Computed values

Within HSE06@PBE, sodium metasilicate in Cmc2_1 (-1% biaxial strain in the (010) plane) is found to have a computed VBM–CBM gap of 5.7 eV.

Ga2PSb in P-4m2 was studied in revTPSS (remark: doubtful: so small a gap may close between the k-points), where its computed VBM–CBM gap equals 0.1 eV.